Crystal & Space group & Case & Functional & Remark & Result \\
\hline
C$_5$GeSi$_4$ & I-4, tetragonal & -3% strain along the [110] axis, no transverse cell relaxation & DFT (LDA) & - & m$_h$* (harmonic average over directions) 0.512 m_e; strain-induced change in total energy 14.37 meV per atom; applied uniaxial stress (σ > 0 for tension) -15.14 GPa \\
rhombohedral cadmium titanium oxide & - & - & PBEsol+U & doubtful & m$_h$* (harmonic average over directions) 1.659 m_e \\
Cu$_2$InAlO$_4$ (copper indium aluminum oxide) & C2/m, monoclinic & +1% strain along the [100] axis, no transverse cell relaxation & DFT-PBEsol & doubtful & m$_h$* (harmonic average over directions) 3.025 m_e; applied uniaxial stress (σ > 0 for tension) 4.128 GPa \\
AlAsBrCu & I2$_1$2$_1$2$_1$, orthorhombic & - & PBE+D3(BJ) & - & m$_h$* (harmonic average over directions) 0.739 m_e \\
BaLa$_3$SSb$_3$ & P-6m2, hexagonal & - & DFT-PBE & - & m$_h$* (harmonic average over directions) 0.318 m_e \\
Al$_3$As$_2$P & P3m1, trigonal & +4.5% [11-20]/[0001] shear strain & DFT-PBE & - & m$_h$* (harmonic average over directions) 0.278 m_e; strain-induced change in total energy 5.317 meV per atom; stress in shear 1.674 GPa \\
Li$_2$AgAs (lithium silver arsenide) & Cmcm, orthorhombic & keeping the Li$_2$AgSb lattice & DFT-PBE & doubtful & m$_h$* (harmonic average over directions) 0.279 m_e \\
lithium bismuthate & R-3c, rhombohedral & P = 5 GPa & DFT-PBEsol & doubtful & m$_h$* (harmonic average over directions) 2.434 m_e \\
germanium(IV) nitride & I-43d, cubic & (110) in-plane biaxial strain of -2.25% & DFT-PBE & doubtful & m$_h$* (harmonic average over directions) 1.843 m_e; strain-induced change in total energy 14.93 meV per atom \\
Ge$_3$N$_8$Si$_3$ & R-3m, rhombohedral & (0001) in-plane biaxial strain of +0.5% & DFT-PBE & - & m$_h$* (harmonic average over directions) 0.666 m_e; strain-induced change in total energy 0.762 meV per atom; average of the two in-plane principal stresses (tension taken as positive) 3.281 GPa \\
Li2SrTa2O7 & I4/mmm & on the lattice of Li2CaTa2O7 & DFT (r2SCAN) & - & m$_h$* (harmonic average over directions) 1.512 m_e \\
InGa2Al2N5 & Cm & +1.6% uniaxial strain along [001] & DFT-PBEsol & doubtful & m$_h$* (harmonic average over directions) 0.927 m_e \\
La$_2$ScAlO$_6$ (lanthanum scandium aluminum oxide) & C2/m, monoclinic & (100) plane strained biaxially by +3%, remaining dimensions unchanged & DFT (LDA) & - & m$_h$* (harmonic average over directions) 1.499 m_e; strain-induced change in total energy 28.42 meV per atom; average of the two in-plane principal stresses (tension taken as positive) 12.38 GPa \\
rocksalt rubidium fluoride & Fm-3m, cubic & (110) plane strained biaxially by -3%, remaining dimensions unchanged & DFT-PBEsol & doubtful & m$_h$* (harmonic average over directions) 2.674 m_e \\
AlB$_2$InP$_4$ & Amm2, orthorhombic & +1% [001] uniaxial strain & DFT-PBE & - & m$_h$* (harmonic average over directions) 0.279 m_e; strain-induced change in total energy 0.884 meV per atom; applied uniaxial stress (σ > 0 for tension) 1.706 GPa \\
Al2B2N3As & Pmm2 & - & DFT-PBEsol & doubtful & m$_h$* (harmonic average over directions) 0.396 m_e \\
ScBi$_2$GaO$_6$ (scandium bismuth gallium oxide) & R-3, rhombohedral & (0001) in-plane biaxial strain of -2% & DFT-PBEsol & doubtful & m$_h$* (harmonic average over directions) 1.608 m_e \\
LiNaNbO$_6$Ta & R3, rhombohedral & +1% [1-100] uniaxial strain & RPBE & doubtful & m$_h$* (harmonic average over directions) 3.270 m_e \\
WMoO$_4$ (tungsten molybdenum oxide) & Cm, monoclinic & P = 3 GPa & PBE+D3(BJ) & - & m$_h$* (harmonic average over directions) 0.433 m_e \\
Pb2CrMoO8 & I-4m2 & on the lattice of Ca2CrMoO8 & DFT-PBE & doubtful & m$_h$* (harmonic average over directions) 0.419 m_e \\
GeO$_5$W & Pmc2$_1$, orthorhombic & keeping the SnWO$_5$ lattice & DFT-PBEsol & doubtful: the gap is so narrow that the bands may be inverted & m$_h$* (harmonic average over directions) 2.164 m_e \\
Sr$_3$ZrSn$_2$O$_9$ (strontium zirconium tin oxide) & Cmmm, orthorhombic & - & DFT-PBE & doubtful & m$_h$* (harmonic average over directions) 1.173 m_e \\
SrAl2ZrO6 & P4/mmm & at 8 GPa & DFT (r2SCAN) & - & m$_h$* (harmonic average over directions) 0.792 m_e \\
Zn2SSe & P-4m2 & +1.5% biaxial strain in the (110) plane & PBE+D3(BJ) & - & m$_h$* (harmonic average over directions) 0.303 m_e; strain-induced change in total energy 2.255 meV per atom; average of the two in-plane principal stresses (tension taken as positive) 1.158 GPa \\
HfMoO$_5$ (hafnium molybdenum oxide) & Pmn2$_1$, orthorhombic & - & DFT-PBE & doubtful & m$_h$* (harmonic average over directions) 5.334 m_e \\
calcite-type zinc(II) carbonate & - & P = 20 GPa & DFT (r2SCAN) & - & m$_h$* (harmonic average over directions) 1.579 m_e \\
Na$_2$TaNbO$_6$ (sodium tantalum niobium oxide) & P4/mmm, tetragonal & -4.5% [100] uniaxial strain & DFT-PBE & doubtful & m$_h$* (harmonic average over directions) 1.617 m_e \\
Hf$_3$N$_8$Si$_3$ & Imm2, orthorhombic & P = 16 GPa & DFT (r2SCAN) & doubtful & m$_h$* (harmonic average over directions) 2.504 m_e \\
CdZn$_2$S$_3$ (cadmium zinc sulfide) & P3m1, trigonal & (0001) in-plane biaxial strain of -0.8% & DFT-PBE & - & m$_h$* (harmonic average over directions) 0.492 m_e \\
beta-Ga2Se3 & Cc & - & DFT-PBE & - & m$_h$* (harmonic average over directions) 0.331 m_e \\
Ge$_2$SSe & Pmn2$_1$, orthorhombic & - & DFT (LDA) & - & m$_h$* (harmonic average over directions) 0.308 m_e \\
SrAl$_2$HfO$_6$ (strontium aluminum hafnium oxide) & P4/mmm, tetragonal & P = 1.5 GPa & DFT-PBEsol & - & m$_h$* (harmonic average over directions) 0.826 m_e \\